First-principles data

| Formula | Case | Functional | Remark | Core-level O 1s binding-energy shift (relative to the mean line inside the amorphous SiO2 without the defect) [eV] |
|---|---|---|---|---|
| nitrided SiO2/4H-SiC (polar faces) | O atom (bonded to 1 C at 1.43 Å and 1 Si at 1.62 Å with an angle of 135°; 2.6 Å from the defect's centre; 0.6 Å into the amorphous SiO2 from the interface at the C face (000-1) of 4H-SiC) at interstitial H (charge +1; at the interface at the C face (000-1) of 4H-SiC) in a stack | r²SCAN ΔSCF on HSE06 geometries | atoms' shifts narrowly missed their lab check; one small model of the interface | 0.22 |